DFT results

Ba3Ga2ZrO8 [P-3m1] | r2SCAN meta-GGA | NN Ga–O separation: 1.77 Å | NN Zr–O separation: 2.09 Å | NN Ba–O separation: 2.40 Å
K6AlTe4Cl [No. 186] | r2SCAN+rVV10 | average QTAIM charge of K: 0.80 e | average QTAIM charge of Al: 1.99 e | average QTAIM charge of Te: -1.48 e | average QTAIM charge of Cl: -0.87 e
LaV2O6(IO3) [No. 57] | r2SCAN meta-GGA | avg. Bader vol. (La): 17.8 Å³ | avg. Bader vol. (V): 7.2 Å³ | avg. Bader vol. (I): 15.3 Å³ | avg. Bader vol. (O): 15.7 Å³
LaMgAl [No. 194] | r2SCAN meta-GGA | principal component of the electric field gradient at the lanthanum site: -10.0 ×10²¹ V/m² | η of the EFG at La: 0.00 | La quadrupolar coupling magnitude: 49.9 MHz | highest-frequency La NQR line: 10.7 MHz | principal component of the electric field gradient at the magnesium site: 0.17 ×10²¹ V/m² | η of the EFG at Mg: 0.00
holmium nickel borocarbide [No. 139] | r2SCAN meta-GGA | 5d-projected electron count per Ho site in the occupied bands: 2.0 | DOS-weighted average of E − EF over occupied Ho 5d states: -4.15 eV | 3d-projected electron count per Ni site in the occupied bands: 8.8 | DOS-weighted average of E − EF over occupied Ni 3d states: -2.64 eV | 2p-projected electron count per B site in the occupied bands: 2.6 | DOS-weighted average of E − EF over occupied B 2p states: -4.98 eV
Nb2Fe3Al [P63/mmc] | r2SCAN meta-GGA | relative change in magnetic moment per unit volumetric strain, (dM/M)/(dV/V): 1.79 | K: 164 GPa
Sc2AgAu3 [P4mm] | r2SCAN meta-GGA | lightness (L*): 77 | CIELAB a* (+ red, − green): -4 | colour coordinate b*: 3 | CIELAB chroma C*: 5
Ba2PdUO6 [No. 12] | r2SCAN shifted to the HSE06 gap | long-wavelength index of refraction: 2.20 | optical dielectric constant: 4.85 | real part of the complex refractive index at 589 nm: 2.31 | birefringence Δn at long wavelengths: 0.180 | 589 nm birefringence: 0.243 | Abbe number: 13
Sr2AlGe2 [C2/m] | r2SCAN meta-GGA | Sr 4d projected DOS at the Fermi level (states/eV per Sr atom): 0.40 | Al 3p projected DOS at the Fermi level (states/eV per Al atom): 0.35 | Ge 4s projected DOS at the Fermi level (states/eV per Ge atom): 0.036 | Ge 4p projected DOS at the Fermi level (states/eV per Ge atom): 0.31
Nb2Cr3Ga [R-3m] | r2SCAN meta-GGA | interband part of Im ε(ω) at a photon energy of 3 eV: 22 | interband part of Im ε(ω) at a photon energy of 5 eV: 10
C4H2O4N2 [No. 14] | r2SCAN+rVV10 shifted to the HSE06 gap | direct absorption onset at α = 1 μm⁻¹: 3.94 eV | calculated onset–gap separation (E_onset − E_gap): 0.16 eV | direct absorption onset at α = 10 μm⁻¹: 4.51 eV | direct absorption coefficient at 589 nm: 0.00 per μm | limiting efficiency of a 0.5-micrometre-thick solar cell based on the direct absorption spectrum: 0.1 %
NpBrClF [No. 160] | r2SCAN+rVV10 | average QTAIM charge of Np: 2.17 e | average QTAIM charge of Br: -0.66 e | average QTAIM charge of Cl: -0.71 e | average QTAIM charge of F: -0.80 e